According to DFT (r2SCAN), Ag2CdIn (Pmm2) has an incompressibility of 78 GPa.

At the r2SCAN+D4 level, VSe$_2$I$_2$ (C2/m, #12) shows an incompressibility of 18 GPa.